Calculated properties

| compound | space group | system | method | remark | result |
|---|---|---|---|---|---|
| hydroxylated (111) face of MgO with fluorine in place of 1.1 of the original 13.1 bridge-bonded OH groups per square nanometer | - | A = 0.92 nm² per surface cell | rev-vdW-DF2//r2SCAN+rVV10 | - | shift of the vacuum level from the unmodified surface (against the potential deep in the slab) 0.26 eV |
| the gas-phase protolysis PtH2F4 + H2 → PtH3F3 + HF | - | - | ωB97X-D3(BJ) | - | H-F distance (new bond in the second product) 0.93 Å; H-F Mayer bond order (new bond in the second product) 0.97 |
| 4H-SiC | P63mc | N on C's site next to O on C's site, on the hexagonal site of C and the quasi-cubic site of C, net spin 0 μB at charge +1 and 1 μB at charge 0, in a metastable form at charge +1 | DD-r2SCAN | one charge is never the lowest (negative U); such values missed their lab check | vertical photoionization energy (electron release from charge 0) 1.52 eV; vertical emission energy if radiative (hole capture at charge 0) 1.98 eV |
| pristine Rh(111) slab | - | band of the symmetric B-F stretch of F bonded to B (one mode per cell) at the reacting site before the step F* + BF2* → BF3 (earlier: BF3 dissociates at its bond to F), A_cell = 1.0 nm² | r2SCAN+rVV10 | - | mean length of the stretching bonds 1.349 Å; Cartesian force constant between the bond's two atoms (along the bond) 27.2 eV/Å² |
| zincblende boron arsenide | - | Ar at an interstitial site (Ar_i), most stable configuration on the diffusion path | DFT (PBEsol) | not checked against measurements | lowest principal value of the elastic dipole (positive if it expands the crystal) (charge 0) 9.5 eV; middle principal value of the elastic dipole (positive if it expands the crystal) (charge 0) 10.8 eV; highest principal value of the elastic dipole (positive if it expands the crystal) (charge 0) 45.5 eV |
| Al(N(CH3)2)(iPr-amd) adsorbed on Al-terminated Ni2Al3(10-11) | - | iPr-amd: N,N'-diisopropylacetamidinate | r2SCAN+rVV10//rev-vdW-DF2 | the same calculation in rev-vdW-DF2 missed its lab check | formation energy (against Al(s), CH4(g), NH3(g) and H2(g)) 6.24 eV |
| gallium zinc oxide (amorphous, 2 Ga per 1 Zn) | - | O atom (neighbours Ga at 1.90 Å (which has 5 O), Zn at 1.99 Å (4 O), Zn at 2.01 Å (4 O), Zn at 2.03 Å (4 O)), melt-quench model no. 6, without defects, 1 eV smearing, energy calibration from the experimental ZnO peak position | r2SCAN with a full core hole | such values missed their lab check; a learned potential made the glass | onset of the O K-edge absorption (where the cross-section reaches 0.25 Mb) 532.53 eV; centroid of the O K-edge absorption (over 528 to 548 eV) 538.93 eV; peak energy of the O K-edge absorption (1st of 3 peaks) 534.5 eV; peak energy of the O K-edge absorption (2nd of 3 peaks) 537.9 eV; peak energy of the O K-edge absorption (3rd of 3 peaks) 542.1 eV |
| a-Ga2O3 | - | reaction Ga-O + H2S → Ga-SH + H-O of one molecule with one Ga-O bond, one bond chosen for a low-lying TS, d(Ga–O) = 1.91 Å, ∠Ga–O–Ga = 120° and 121° from this bond, 5 O on the attacked Ga, 3 Ga on the leaving O | PBE0-D3(BJ) on r2SCAN+rVV10 geometries | a learned potential made the glass; the attacked bond doesn't fully break | calculated gap of the cell at Γ (at the transition state) 3.33 eV; calculated gap of the cell at Γ (in the product) 3.68 eV |
| amorphous InGaZnO4 with an areal OH density of 6.9 groups/nm² | - | reaction O-H* + Ta(NtBu)(NEt2)3 → O-Ta(NtBu)(NEt2)2* + HNEt2 (first ligand exchange), lateral cell area of 1.16 nm² | RPBE//r2SCAN+rVV10 | not checked against measurements; one patch of a glass that a learned potential made | reaction energy (from the separated reactants to the separated products, at the best site found) -0.52 eV |
| α-cristobalite SiO2(101) with 4.9 single silanols per nm² | - | band of the O-H stretch of OH bonded to Si (one mode per cell) at the reacting site before the step O-SiMe3* + ZrCl4 → O-ZrCl3* + SiMe3Cl (earlier: SiMe3(NMe2) binds at O-H and loses NMe2 as HNMe2), 1.6 nm² cell | rev-vdW-DF2 | not checked against measurements | infrared intensity (per cell, field normal to the surface) 30 km/mol |
| indium zinc oxide (amorphous, 1 In per 5 Zn) | - | Zn atom (bonded to 4 O; 3.77 Å from the defect) at interstitial H (charge -1; as H on metal; nearest metals Zn at 1.6 Å, Zn at 1.9 Å, Zn at 2.1 Å, Zn at 3.0 Å and Zn at 3.1 Å) | r2SCAN meta-GGA | not checked against measurements; a learned potential made the glass; usually not the lowest form at this charge; without the cell's charged background, about 0.2 eV higher per unit of positive charge; with the core hole its sign may differ | initial-state Zn 1s binding-energy shift (relative to its element's mean in the defect-free film) 0.00 eV; initial-state Zn 1s binding-energy shift (relative to the same atom without the defect) 0.10 eV |
| polar orthorhombic (Pca21) Hf0.5Zr0.5O2 with Lu on 6.25% of the cation sites and compensating vacancies on 1.56% of the O sites | - | (001) epitaxial film, biaxial strain of 0%, alloy modelled by one Hf15Zr15Lu2O63 SQS, spatially uniform switching where the spacer layers turn polar and the polar layers turn into spacers | HSE06 on r2SCAN+rVV10 geometries | - | calculated band gap (at the transition state) 5.3 eV |